Computed values

polar orthorhombic (Pca21) Hf0.5Zr0.5O2 with Mg on 3.12% of the cation sites and compensating vacancies on 1.56% of the O sites, (111) film at -1% biaxial strain, one quasi-random Zr16Hf15MgO63 cell by HSE06 on r²SCAN+rVV10 geometries (remark: not checked against measurements) → theoretical electronic band gap (counting any defect levels) 5.27 eV
monoclinic Al7BN8 (Cm, no. 8), Cl interstitial (Cl_i), ordered alloy by r²SCAN (remark: the spin is unsure; a lower state may be missing) → N_unpaired (q = -1) 0.0
hexagonal GaN, K-on-Ga substitution (K_Ga), defects of charge -2 at 1×10²⁰ cm⁻³, 300 K, single-mode relaxation time approximation, no scattering by free electrons or holes by r²SCAN + T-matrix and Boltzmann transport (remark: this method missed its lab check on dopants that give free carriers; the defect's scattering is probably a little low) → vibrational frequency below which modes carry 50% of the phonon heat flux 2.0 THz, phonon mean free path Λ corresponding to a normalized cumulative thermal conductivity of 50% 540 nm
low-density a-InGaZnO4 (ρ = 5.53 g/cm³), Ga atom (bonded to 4 O; 3.59 Å from the defect) at an O vacancy (charge 0; the missing O was bonded to 1 In, 1 Ga and 2 Zn; nearest metals Ga at 1.6 Å, Zn at 1.8 Å, In at 2.2 Å, Zn at 2.6 Å and Ga at 3.5 Å) by r²SCAN (remark: not checked against measurements; a learned potential made the glass; with the core hole its sign may differ) → initial-state Ga 1s core-level binding energy shift relative to the Ga average in the defect-free film -0.07 eV, initial-state Ga 1s core-level binding energy shift relative to the same atom in the defect-free structure -0.04 eV
amorphous In-Ga-Zn-O (In:Ga:Zn = 2:1:1), O atom (bonded to 4 In; 3.47 Å from the defect) at an O vacancy holding one H (charge +1; as H on metal; the missing O was bonded to 3 In and 1 Zn; nearest metals Zn at 1.9 Å, In at 2.2 Å, In at 2.4 Å, In at 2.6 Å and In at 3.5 Å) by HSE06 on r²SCAN geometries (remark: such values missed their lab check; a learned potential made the glass; the sign means little, as η is near 1) → ¹⁷O quadrupolar coupling constant C_Q 1.86 MHz
Ru(0001) surface with a (2×2) quarter-monolayer oxygen overlayer at hcp sites and 4.0 subsequently adsorbed chlorine atoms per nm², 1.01 nm² supercell by r²SCAN+rVV10 (remark: a rebuilt layer, which a real surface needn't reach; this method missed its lab check on level shifts) → electronic work function 5.31 eV, Δφ vs. the unmodified surface 0.03 eV
the reaction MoHCl4* → MoCl4* + H* on Mo(110) by harmonic transition-state theory on optB88-vdW//rev-vdW-DF2 (remark: the same calculation in rev-vdW-DF2 missed its lab check on barriers; the saddle is mainly another motion than the bond's breaking) → 200 °C forward rate constant, log10(k/s⁻¹) 8.8, 300 °C forward rate constant, log10(k/s⁻¹) 9.4, 400 °C forward rate constant, log10(k/s⁻¹) 9.9, common logarithm of the rate constant of the back reaction in s⁻¹ per site, at 300 °C and unit coverages -0.4
the gas-phase dissociative ionization e⁻ + SeOCl2 → SeCl2⁺ + O + 2 e⁻ by PBE0-D3(BJ)//ωB97X-D3(BJ) (remark: not checked against measurements) → reaction threshold energy from thermochemistry at 0 K 12.78 eV
HCHO on β-Si3N4(0001) with surface coverages of 6.0 NH2/nm² and 6.0 NH/nm², associative (non-dissociative) adsorption at 0.67 nm⁻² by RPBE-D3//r²SCAN+rVV10 (remark: not checked against measurements; at best metastable, as a reacted form is lower in r2SCAN+rVV10) → adsorption energy, defined as E(adsorbate/surface) − E(surface) − E(free adsorbate) -0.39 eV
amorphous Al2O3 with 7.2 OH per 100 Å² of surface, reaction [C6H4N3]* + MoO2Cl2 → Cl* + [C6H4N3]MoO2Cl at a full inhibitor layer of benzotriazole (bound by benzotriazole + OH* → C6H4N3* + H2O; 3.6 per nm²), 10 Pa gas pressure, 1.11 nm² cell by transition-state theory on r²SCAN+rVV10 (remark: not checked against measurements; from a constrained structure, not a true saddle; one patch of a glass that a learned potential made; the slab has a lower form; the top may be a constrained point on the way into the layer; with estimated vibrations) → log10 of the prefactor of the reaction from the adsorbed state in s⁻¹ at 400 °C 11.3, log10 of the first-order rate constant for reaction of the adsorbed species, in s⁻¹, at 400 °C -3.4
β-Ga2O3 (C2/m), Be on Ga's site, charge -1, on the Ga site with 4 O at 1.84 to 1.87 Å, atom: Ga with 4 O at 1.83 to 1.87 Å, 2.9 Å from the defect by PBEsol ΔSCF on r²SCAN geometries (remark: such values missed their lab check, which had only other elements) → Ga 2p core-level shift relative to the same site in the perfect crystal -0.40 eV, Ga 2p core-level binding energy shift relative to the average over Ga sites in the perfect crystal -0.33 eV
gaseous Ir(allyl)2, name: bis(allyl)iridium by ωB97M-V//ωB97X-D3(BJ) → Ir 5d component of the MO hosting the attached electron after geometry relaxation of the anion 88 %, C 2p component of the MO hosting the attached electron after geometry relaxation of the anion 8 %, r_rms of the extra electron's orbital in the relaxed anion 1.3 angstrom